Calculated properties

ordered Mg0.25Zn0.75Se [P-43m], W atom occupying a Zn lattice site (WZn), chemically ordered alloy; r²SCAN (remark: this charge state isn't settled); closest tungsten–selenium distance, charge state +2 2.44 Å; W displacement from the ideal lattice site, charge state +2 0.02 Å; closest tungsten–selenium distance, charge state +1 2.51 Å; W displacement from the ideal lattice site, charge state +1 0.02 Å; closest tungsten–selenium distance, charge state 0 2.49 Å; W displacement from the ideal lattice site, charge state 0 0.01 Å